Computed values

At the r²SCAN+rVV10 level, a surface Al atom (bonded to 3 N, and to Si of the adsorbate; 0.1 Å above the adsorbate-free surface's top heavy atom) beside the adsorbed product of the step Si2Cl6 → SiCl3* + SiCl3* (SiCl3 = trichlorosilyl) on bare (10-10) face of AlN (surface concentration Γ = 1.08 nm⁻²) (remark: the product may have lower forms) shows a smallest bonded Al–N distance of 1.84 angstrom, a largest bonded Al–N distance of 2.03 angstrom and a distance from surface Al to the bonded Si atom of the adsorbate of 2.69 angstrom.